First-principles data

In the lab, AgTaO3 (perovskite type) shows a density of 9.244 g/cm³ (X-ray cell volume). Within DFT-PBE, pyrochlore AgTaO$_{3}$ (Fd-3m, No. 227) is found to have a density of 7.669 g/cm³, a mean distance to the nearest neighbour of 2.127 Å, a lattice constant a of 10.53 Å and a mean distance from the Ta site to its 6 nearest neighbours of 1.989 Å.

BaAl$_{2}$HfO$_{6}$ (R32, No. 155) was studied in DFT-PBE, where its density equals 6.912 g/cm³, its mean distance to the nearest neighbour equals 2.016 Å, its lattice constant a equals 5.401 Å, its lattice constant c equals 13.29 Å and its mean distance from the Hf site to its 3 nearest neighbours equals 2.068 Å.

GaAl$_{2}$N$_{2}$As (P3m1, No. 156) was studied in DFT-PBEsol, where its density equals 4.563 g/cm³, its mean distance to the nearest neighbour equals 2.010 Å, its lattice constant a equals 3.294 Å, its lattice constant c equals 8.775 Å and its mean distance from the N site to its 4 nearest neighbours equals 1.963 Å.

Measurements on TiRu (Pm-3m) find a = 3.067 Å (B2). Within DFT (r2SCAN), B2 TiRu is found to have a density of 8.549 g/cm³, a mean distance to the nearest neighbour of 2.659 Å, a lattice constant a of 3.070 Å and a mean distance from the Ti site to its 8 nearest neighbours of 2.659 Å.

Within DFT-PBEsol, Zn$_{2}$SeS (P3m1, No. 156) (ordering with P3m1 symmetry, 38% of pairs unlike) is found to have a density of 4.826 g/cm³, a mean distance to the nearest neighbour of 2.355 Å, a lattice constant a of 3.884 Å and a lattice constant c of 25.47 Å.

Within DFT-PBE, Ti$_{3}$Ge$_{2}$Si (P6$_{3}$/mmc, No. 194) is found to have a density of 5.062 g/cm³, a mean distance to the nearest neighbour of 2.582 Å, a lattice constant a of 3.565 Å, a lattice constant c of 18.89 Å and a mean distance from the Ge site to its 6 nearest neighbours of 2.581 Å.

Ga$_{2}$S$_{2}$Te (I4/mmm, No. 139) was studied in DFT (r2SCAN), where its density equals 5.566 g/cm³, its mean distance to the nearest neighbour equals 2.680 Å, its lattice constant a equals 4.608 Å, its lattice constant c equals 9.307 Å and its mean distance from the Ga site to its 5 nearest neighbours equals 2.536 Å.

B2 LuAu (Pm-3m, No. 221) ((001)-plane biaxial strain: +3%) was studied in DFT (r2SCAN), where its density equals 13.93 g/cm³, its mean distance to the nearest neighbour equals 3.068 Å, its shortest distance from Lu to its first shell of neighbours equals 3.068 Å, its longest distance from Lu to its first shell of neighbours equals 3.068 Å and its strain normal to the (001) plane equals -3.263 %.

Pb$_{2}$HfTiO$_{6}$ (P4mm, No. 99) (initial symmetry: Cm (No. 8)) was studied in DFT-PBE, where its density equals 8.807 g/cm³, its mean distance to the nearest neighbour equals 2.058 Å, its lattice constant a equals 5.685 Å, its lattice constant c equals 4.298 Å and its shortest distance from Pb to another atom equals 2.554 Å.

As measured, TiNiGe (NiTiSi type, Pnma) has a density of 7.11 g/cm³ (293 K, X-ray density, X-ray diffraction). Within DFT-PBEsol, half-Heusler TiNiGe (F-43m) is found to have a density of 6.807 g/cm³, a mean distance to the nearest neighbour of 2.421 Å, a lattice constant a of 5.592 Å and a mean distance from the Ge site to its 4 nearest neighbours of 2.421 Å.

Within DFT-PBE, CuYS$_{2}$ (I-42d, No. 122) is found to have a density of 3.831 g/cm³, a mean distance to the nearest neighbour of 2.431 Å, a lattice constant a of 5.562 Å, a lattice constant c of 12.14 Å and a mean distance from the Y site to its 4 nearest neighbours of 2.608 Å.

Within DFT (r2SCAN), CsMgI$_{3}$ (P6$_{3}$/mmc, No. 194) is found to have a density of 4.255 g/cm³, a mean distance to the nearest neighbour of 3.170 Å, a lattice constant a of 8.298 Å, a lattice constant c of 7.039 Å and a mean distance from the Mg site to its 6 nearest neighbours of 2.925 Å.

AgCu2Ni (F-43m) was studied in DFT-PBE, where its density equals 9.243 g/cm³, its mean distance to the nearest neighbour equals 2.578 Å, its lattice constant a equals 5.954 Å and its mean distance from the Ni site to its 8 nearest neighbours equals 2.578 Å.

Within DFT-PBE, BaReBi$_{2}$ (I-4m2, No. 119) is found to have a density of 9.983 g/cm³, a mean distance to the nearest neighbour of 3.067 Å, a lattice constant a of 4.453 Å, a lattice constant c of 24.88 Å and a mean distance from the Re site to its 4 nearest neighbours of 2.792 Å.

Cd3Cu5 (Pmm2) was studied in DFT-PBEsol, where its density equals 9.286 g/cm³, its mean distance to the nearest neighbour equals 2.639 Å, its lattice constant a equals 2.820 Å, its lattice constant b equals 8.695 Å, its lattice constant c equals 4.777 Å and its mean distance from the Cu site to its 12 nearest neighbours equals 2.737 Å.

Within DFT-PBE, RuCu (C2/m, No. 12) is found to have a density of 10.48 g/cm³, a mean distance to the nearest neighbour of 2.504 Å, a lattice constant a of 8.676 Å, a lattice constant b of 2.677 Å, a lattice constant c of 4.560 Å and a β of the conventional cell of 99.89 °.

TaZrSi2 (R-3m) was studied in DFT-PBEsol, where its density equals 7.686 g/cm³, its mean distance to the nearest neighbour equals 2.585 Å, its lattice constant a equals 3.691 Å, its lattice constant c equals 18.04 Å and its mean distance from the Zr site to its 6 nearest neighbours equals 2.655 Å.

PbHfMoO$_{6}$ (F-43m, No. 216) was studied in DFT-PBE, where its density equals 7.474 g/cm³, its mean distance to the nearest neighbour equals 2.043 Å, its lattice constant a equals 8.007 Å and its mean distance from the Pb site to its 12 nearest neighbours equals 2.832 Å.

BaSrTi$_{2}$O$_{6}$ (P4/mmm, No. 123) (ordering with P4/mmm symmetry, 33% of pairs unlike) was studied in DFT-PBE, where its density equals 5.456 g/cm³ and its mean distance to the nearest neighbour equals 2.146 Å.

Within DFT-PBEsol, MgZn$_{3}$S$_{4}$ (Pm, No. 6) is found to have a density of 3.607 g/cm³, a mean distance to the nearest neighbour of 2.332 Å, a lattice constant a of 6.281 Å, a lattice constant b of 3.835 Å, a lattice constant c of 6.664 Å and a β of the conventional cell of 90.04 °.

Within DFT-PBEsol, CaLaAlO$_{4}$ (I4mm, No. 107) is found to have a density of 5.365 g/cm³, a mean distance to the nearest neighbour of 2.042 Å, a lattice constant a of 3.701 Å, a lattice constant c of 12.20 Å and a mean distance from the Ca site to its 9 nearest neighbours of 2.554 Å.

Ni$_{6}$Si$_{2}$Ge (P-6, No. 174) (P = 20 GPa) was studied in DFT-PBEsol, where its density equals 8.784 g/cm³, its mean distance to the nearest neighbour equals 2.288 Å, its shortest distance from Ni to its first shell of neighbours equals 2.248 Å and its change in volume equals -8.177 %.

Within DFT-PBEsol, Sr$_{2}$Au$_{2}$SiGe (Pmm2, No. 25) is found to have a density of 7.670 g/cm³, a mean distance to the nearest neighbour of 2.763 Å, a lattice constant a of 4.332 Å, a lattice constant b of 4.426 Å, a lattice constant c of 7.564 Å and a mean distance from the Au site to its 3 nearest neighbours of 2.512 Å.

Zn$_{5}$SSe$_{2}$Te$_{2}$ (R3m, No. 160) was studied in DFT-PBE, where its density equals 5.086 g/cm³, its mean distance to the nearest neighbour equals 2.487 Å, its lattice constant a equals 4.148 Å, its lattice constant c equals 50.76 Å and its mean distance from the Zn site to its 4 nearest neighbours equals 2.542 Å.